Calculated properties

IrInZnMgTeO8 (P21, No. 4) was studied in hybrid DFT (HSE06), where its atomic volume equals 12.0 A^3/atom.

The (112) surface plane of PbS2 (I4/mcm, No. 140) was studied in r2SCAN+rVV10, where its ionization potential (IP) equals 4.30 eV.

The (10-12) surface plane of MoZrN2 (P63/mmc, No. 194) was studied in DFT (r2SCAN), where its E_surf equals 1.50 J m-2.

The (001) surface of MgSn2S3 (Pnma) was studied in DFT (r2SCAN), where its ionization potential (IP) equals 5.94 eV.

The (110) surface of WNiPt (Imm2) (no spin) was studied in DFT (r2SCAN), where its E_surf equals 2.35 J m-2.

Within DFT (r2SCAN), Pd2Te3 (R-3c) is found to have an atomic volume of 25.0 A^3/atom.

Within hybrid DFT (HSE06), langasite-type TaGa3Ca3Si2O14 is found to have a clamped-ion dielectric permittivity ε(∞) of 3.13, a lowest zone-center optical phonon frequency of 49 cm^-1 and a highest phonon frequency at Γ with the non-analytical term correction of 1050 cm^-1.

Within DFT (r2SCAN), Ga2Fe2ThC (P4/mmm, No. 123) is found to have a mass density of 9.18 g/cc, a decomposition energy (negative if stable) of 111 meV atom⁻¹, a cohesive energy Ec of 5.02 eV/atom and a DOS at the Fermi level of 0.33 per eV per atom.

The (01-12) surface plane of Al7MgAg8O16 (R-3m, No. 166) (slab: large) was studied in BEEF-vdW, on RPBE's structures, where its BEEF-vdW oxygen adsorption energy E_ads equals 2.97 eV, its BEEF-vdW-computed energy of adsorption for OOH equals 3.93 eV and its BEEF-vdW adsorption energy of O relative to that of OOH equals -0.96 eV.

The (001) surface of Al3F11 (I41/amd) was studied in DFT (r2SCAN), where its ionization potential (IP) equals 10.18 eV.

BeZn2Te3 (Imm2, No. 44) was studied in r2SCAN+rVV10, where its net spin moment equals 0.00 Bohr magnetons per atom.

Within DFT (r2SCAN), PbRb4O4 (P-1, No. 2) is found to have an atomic volume of 23.4 A^3/atom.

In2C3N6 (P6322, No. 182) was studied in the study of doping limits (r2SCAN, against HSE06's band edges), where its p-type Fermi-level pinning energy above the valence-band maximum equals 1.34 eV and its CBM energy minus n-type Fermi-level pinning energy equals -0.34 eV.

IrY6O12 (R-3, No. 148) was studied in DFT (r2SCAN), where its mass density equals 5.95 g/cc, its decomposition energy (negative if stable) equals -24 meV atom⁻¹ and its cohesive energy Ec equals 6.73 eV/atom.

Within r2SCAN+rVV10, MoB2S4 (P-6, No. 174) is found to have a net spin moment of 0.00 Bohr magnetons per atom.

A neutral O vacancy in HgCd3Ta4O14 (R-3m) (O-rich) was studied in hybrid DFT (HSE06), where its E_form equals 2.24 eV.